{"formula": "tetragonal RhLaCa₂Sr", "sg": "No. 123", "xc": "PET-OMat-S (machine-learned potential)", "stiffness matrix element C44 [GPa]": 18.25, "VRH Poisson's ratio": 0.248, "aggregate compressional wave velocity VP [km/s]": 3.719, "polycrystalline transverse sound velocity [km/s]": 2.152, "ΘD (elastic) [K]": 213.3}
{"formula": "trigonal BiCdInBr₆", "sg": "No. 149", "xc": "PET-OMAD-S (machine-learned potential)", "stiffness matrix element C44 [GPa]": 6.66, "Γ-point frequency of the computational cell's topmost phonon branch [1/cm]": 148.0, "VRH Poisson's ratio": 0.367, "aggregate compressional wave velocity VP [km/s]": 2.244, "polycrystalline transverse sound velocity [km/s]": 1.029, "ΘD (elastic) [K]": 105.6}